Crystal	Symmetry	Theory	Cell volume per atom [Å³/atom]
Sc3AuN	R-3c	DFT (r2SCAN)	16.8
Pt4Ag2Au5	P-1	DFT (r2SCAN)	16.6